DFT results

* Sc3Pd2Zn, film with its surfaces parallel to the (110) planes, thickness ~9 Å, Ni replacing the outermost Pd atoms: HSE06 hybrid DFT calculated band gap 0.0 eV
* monoclinic La8AsP2NS3 in C2/m, #12: DFT (PBEsol) calculated band gap 0.0 eV
* rhombohedral Ta2W3 in R-3m, #166: SG4 calculated band gap 0.0 eV
* rhombohedral NiGaO3 in R-3, #148: HSE06 hybrid DFT (remark: doubtful: the run may have ended in a false, metastable or unconverged electronic or spin state) calculated band gap 0.0 eV
* Sc2AuAl3 in P63/mmc, (10-10) surface, 9.3 Å film: HSE06 hybrid DFT calculated band gap 0.0 eV
* monoclinic HfPtS4 in C2/m, #12, two-dimensional crystal, 1 monolayer: HSE06+D3(BJ) calculated band gap 2.2 eV
* BaAu4As2, film with its surfaces parallel to the (100) planes, ~12 Å thick, indexed on the ordered crystal's axes, outermost Au replaced by Ag: HSE06 hybrid DFT calculated band gap 0.0 eV
* tetragonal TaNb2As in I-4, #82: HSE06 hybrid DFT calculated band gap 0.0 eV
* orthorhombic Mg2CdY3Cu3 in Amm2, #38: LAK calculated band gap 0.0 eV
* monoclinic Ca2PbBr6 in C2/m, #12, two-dimensional crystal, 2L: HISS+SOC calculated band gap 4.1 eV
* monoclinic Ca2Ti3O8 in C2/m, #12, (1 1 0) slab, 10.4 Å slab: HISS calculated band gap 5.4 eV
* TiCoPtGa, film with its surfaces parallel to the (100) planes, thickness ~10 Å, Al replacing the outermost Ga atoms: BEEF-vdW calculated band gap 0.0 eV